First-principles data

At the DFT-LDA level, tetragonal VCo3Ga2 intermetallic in P4/mmm shows a mean atomic volume of 11.1 A^3/atom.
According to WC, monoclinic Br1 Te1 Tl3 in C2/m has a computed Eg (direct) of 0.674 eV.
At the r2SCAN meta-GGA level, tetragonal MnPt4 intermetallic in I4/m (remark: not the ground state) shows an average DOS within approximately ±0.2 eV of the Fermi level of 0.875 states/eV per atom, a spin polarization P close to the Fermi level of -2.26 % and a largest local spin magnetic moment μ_spin of 4.188 μB.
At the LDA+SOC level, Pb2TeSe6 in C2/m (remark: doubtful) shows an average DOS within approximately ±0.4 eV of the Fermi level of 0.315 states/eV per atom.
According to HSE06 hybrid DFT, rhombohedral tungsten nitride (W3N2) in R-3m has a formation energy per atom of -0.17 eV per atom.
According to vdW-DF-C09, In3Al4P7 in R3m has a computed Eg (direct) of 1.816 eV.
According to r2SCAN meta-GGA, RbBe4As3 in P4/mmm (on the lattice of KBe4As3) has a mean distance to the closest neighbouring atom of 2.415 Å and an average nearest-neighbor distance at the 20-coordinate Rb site of 3.722 Å.
At the HSE06 hybrid DFT level, monoclinic ordered Cs2PtSTe0.5Se0.5 in Cm shows a mean atomic volume of 32.6 A^3/atom.
At the HSE06 hybrid DFT level, MgHgZn3Se5 in R3m (on the lattice of MgHgZn3S5) shows a mean distance to the closest neighbouring atom of 2.385 Å and an average nearest-neighbor distance at the 4-coordinate Se site of 2.417 Å.
At the HSE06 hybrid DFT level, tetragonal Ag2 K1 P1 Se4 in I-42m (in the KAg2PS4 lattice) shows a computed Eg (direct) of 1.862 eV.
At the PET-OMAD-S (machine-learned potential) level, trigonal ordered Na0.5Li0.5BeSb in P-3m1 (uniaxially strained by +2.4% along [11-20]) shows a lowest optical phonon frequency at Γ (imaginary shown as negative) of 52.85 cm⁻¹.
According to GGA-PBEsol, tetragonal ordered LiMg0.5Cd0.5Sb in P-4m2 (remark: doubtful) has a static dielectric constant of 17.8.
At the PET-OMat-S (machine-learned potential) level, Cu6BSn2 in Fm-3m shows a lowest optical phonon frequency at Γ (imaginary shown as negative) of 42.78 cm⁻¹.
According to r²SCAN+rVV10, trigonal titanium tin platinum selenide (TiSnPtSe6) in P312 (under an applied pressure of 1.5 GPa) has a cell parameter a of 6.361 Å, a lattice parameter c of 5.929 Å, a ρ of 6.677 g/cm³, a mean distance to the closest neighbouring atom of 2.545 Å, a shortest Sn–neighbor distance in the first coordination shell of 2.679 Å and a d_max from Sn to its first coordination shell of 2.679 Å.
At the r2SCAN meta-GGA level, monoclinic lithium silver lanthanum oxide (LiAg2La3O6) in C2/m (remark: doubtful) shows a hole effective mass (harmonic mean over directions) of 2.166 mₑ.
At the HSE06+D3(BJ) level, monoclinic iodine monochloride (ICl) in P21/c shows a computed band gap Eg of 2.85 eV.
At the HSE06 hybrid DFT level, monoclinic ordered NbAs0.25P0.75 in C2 (+1.5% biaxial strain in (001), no Poisson relaxation) shows an average DOS within approximately ±0.2 eV of the Fermi level of 0.086 states/eV per atom, a strain energy per atom of 10.78 meV per atom and a mean in-plane stress (negative in compression) of 6.892 GPa.
At the HSE06 hybrid DFT level, Cs2Ge2O3 in R-3m shows a computed band gap Eg of 1.81 eV.
At the GGA-PBEsol level, triclinic Br5 Cd1 Cl1 K1 Sb1 in P1 shows a GH of 4.86 GPa, a Hill Young's modulus EH of 12.91 GPa, a highest Γ-point phonon frequency of the simulation cell of 207.2 cm⁻¹, a ΔH_mix relative to KCdSbCl6 (P312) and KCdSbBr6 (P312) of -0.137 meV per atom, a Poisson's ratio (Voigt–Reuss–Hill average) of 0.329 and a polycrystalline longitudinal elastic wave velocity vl of 2.237 km/s.
According to GGA-PBEsol, monoclinic magnesium cadmium mercury sulfide (MgCdHgS3) in Cm has a computed Eg (direct) of 1.066 eV.
According to PET-MAD-S 1.6+D3(BJ) (machine-learned potential), Fr2TlInI6 in Fm-3m has a formation energy per atom of -1.34 eV per atom.
According to HSE06 hybrid DFT, hexagonal LaAuSn intermetallic in P63mc (+2% biaxial strain in (0001), no Poisson relaxation) (remark: doubtful: the average over energy may be far from the value at the Fermi level itself, and can even change the other way) has an average DOS within approximately ±0.2 eV of the Fermi level of 0.190 states/eV per atom.
At the r2SCAN meta-GGA level, Ta3Rh5 in Cmmm shows a formation energy per atom of -0.56 eV per atom.
According to r2SCAN meta-GGA, tetragonal copper zinc hafnium sulfide (Cu2ZnHfS4) in I-42m has a static dielectric constant of 10.1.